Simulation summary

Q: What does HSE06+SOC give for electrons as charge carriers in AgZnPS4 in #82?
A: The Seebeck coefficient at 600 K (doping 1e+18 per cm³) is -756 μV/K, the Seebeck coefficient at 600 K (doping 1e+19 per cm³) is -557 μV/K, the Seebeck coefficient at 600 K (doping 1e+20 per cm³) is -362 μV/K and the Seebeck coefficient at 600 K (doping 1e+21 per cm³) is -174 μV/K.

Q: What does r2SCAN meta-GGA give for protoenstatite (MgSiO3)?
A: The highest phonon frequency is 1159 cm-1, the mean phonon frequency is 496 cm-1, the Debye temperature of the mean phonon frequency is 952 K, the widest phonon gap is 138 cm-1, the zero point energy is 92.3 meV/atom and the isochoric specific heat at 298 K is 0.803 J/(g K).
Experiment gives MgSiO3 (enstatite, Pbca) a Debye temperature of 731 K (from elastic constants, from room-temperature mean sound velocity).

Task: estimate the r2SCAN+rVV10 result for Cs3Tl2Cl9 in R-3c.
Answer: percent change of axes for 1 percent of volume (a) 0.29 and percent change of axes for 1 percent of volume (c) 0.43

Q: What does r2SCAN+rVV10 give for Ac2NI2Cl in #72?
A: The vibrational free energy (50 K) is 27 meV/atom, the vibrational free energy (100 K) is 21 meV/atom, the vibrational free energy (200 K) is -6 meV/atom, the vibrational free energy (298 K) is -42 meV/atom, the vibrational free energy (600 K) is -198 meV/atom and the vibrational free energy (1000 K) is -464 meV/atom.